{"formula": "tetragonal Y4In2N", "sg": "I4/mmm", "xc": "r²SCAN+rVV10", "net moment [μB per atom]": 0.00}
{"formula": "trigonal Ba8Bi15TaO48", "sg": "P312", "xc": "HSE06", "calculated band gap with spin-orbit coupling [eV]": 2.81}
{"formula": "rhombohedral NiSb15Si16Te48", "sg": "R3", "xc": "r²SCAN+rVV10", "volume [Å³ per atom]": 31.9}
{"formula": "tetragonal BaRu4Sn6", "sg": "I-42m", "xc": "r²SCAN", "net moment [μB per atom]": 0.00}
{"formula": "monoclinic As4S5", "sg": "P2_1/m", "case": "Ge_As", "xc": "the study of a defect (r²SCAN+rVV10, against HSE06's band edges)", "defect's formation energy in mid-gap, under the growth that favours it [eV]": 1.14}
{"formula": "orthorhombic CsLi2P", "sg": "Pmmn", "case": "(001)-oriented surface", "xc": "r²SCAN", "surface energy [J/m²]": 0.28}
{"formula": "trigonal RbGeIO6", "sg": "P312", "case": "(0001)-oriented surface", "xc": "r²SCAN", "remark": "may be polar", "surface energy [J/m²]": 1.09}
{"formula": "cubic Gd2HgS4", "sg": "Fd-3m", "case": "gap: HSE06, wavelength: 589, thickness: 500", "xc": "r²SCAN", "calculated Kane energy of the transition across the least direct gap [eV]": 2.06}